Crystal	Symmetry	System	Functional	Remark	Computed band gap [eV]	experiment
Rb4OBrI	I4mm	-	DD-RSH-CAM	-	3.9	-
LaMo2Ga2C	P4/mmm	-	r2SCAN	-	0.0	-
CdZn4SeTe4	R3m	-1.2% (10-10) biaxial strain	PBEsol	-	0.3	-
Nb6RuSn	Pm-3	-	OFR2	-	0.0	-
TeO2 (tellurium(IV) oxide)	C2	+3% (100) biaxial strain, out-of-plane dimension fixed	HISS	-	5.0	unstrained TeO2 (amorphous): optical gap = 3.44 eV
HfPdAgZn	F-43m	-	PBEsol	-	0.0	-
Ruddlesden-Popper Ba2SnO4	I4/mmm	+4.5% shear strain between [001] and [100]	LDA	-	2.6	-
Ag2Zn	I4/mmm	+2.4% (100) biaxial strain	WC	-	0.0	-
W2Si	P-3m1	with the lattice vectors of W2Al	HISS+SOC	-	0.0	-
calcium metagermanate perovskite	Pnma	-2.25% (100) biaxial strain, out-of-plane dimension fixed	OFR2	-	2.9	-
WNbS2Se2	P3m1	-	r²SCAN+D3(BJ)	-	0.0	-
Na2Pd3Se4	Fmmm	-	PBE0	-	1.6	-
Sr2CaMgO4	Cmmm	-	HSE06	-	4.7	-
NiCu4	I4/m	on the lattice of TiCu4	PBEsol	-	0.0	unstrained Cu0.8Ni0.2 (alloy): band gap = 0 eV (metallic, no gap)
ZrTaVSi6	P2	-	HSE06	-	0.0	-
WCo	P4/mmm	-	SG4	-	0.0	-
Zn3InAlSe6	R3	-	HSE06	-	2.3	-
Mn2AlGe	I4mm	with the lattice vectors of Mn2GaGe	HSE12s	doubtful: it relaxed to a cell whose proportions differ from the given one's by over 8%	0.0	-
LaNiCu2	R-3m	-	r2SCAN	-	0.0	-
Zn6S2Te3Se	P1	-	evGW0@r²SCAN	-	2.6	-
CsK3Au2Bi2	Pm	-	r²SCAN50	-	3.0	-
BaSrZnN2	I4mm	-	r2SCAN	-	1.0	-
B2CTe	I-42d	at 5 GPa	optB88-vdW	-	0.4	-
Ti3N2	R3m	-	r²SCAN+rVV10	-	0.0	-
Pb2MgSe2Te	Immm	-	HISS+SOC	-	0.4	-
NbV2In	P4/mmm	-	r2SCAN	-	0.0	-
Zr2VMo2	R-3m	-	HSE06	-	0.0	-
InGaAl4N6	P3m1	-	evGW@r²SCAN	-	3.0	-
Na2SiSO6	R3	-	HSE06	-	6.2	-
Hf3S4Te2	C2/m	+2% (100) biaxial strain, out-of-plane dimension fixed	r²SCAN+D3(BJ)	-	0.0	-
InAl3P2As2	Cmm2	with the lattice vectors of InAl3P2Sb2	evGW@r²SCAN	-	1.8	-
LiNbF6 (lithium hexafluoroniobate)	Fm-3m	-	PBEsol	-	5.4	-